## L10 MnPd (P4/mmm)
MS2 results
remark: doubtful: it includes the strain energy of another functional's geometry
formation energy: -0.36 eV per atom

## AlPO4 (P-421m)
BLYP results
remark: doubtful: it includes the strain energy of another functional's geometry
formation energy: -2.11 eV per atom
lab value: AlPO4 (α, berlinite): formation enthalpy = -1733.8 kJ/mol, or -2.995 eV/atom (298.15 K)

## rubidium copper oxide RbCuO (I4/mmm, tetragonal)
GGA-PBEsol results
formation energy: -0.96 eV per atom

## calcium lead tin oxide Ca₂PbSnO₆ (Pmm2, orthorhombic)
GGA-PBEsol results
remark: doubtful: it includes the strain energy of another functional's geometry
formation energy: -1.92 eV per atom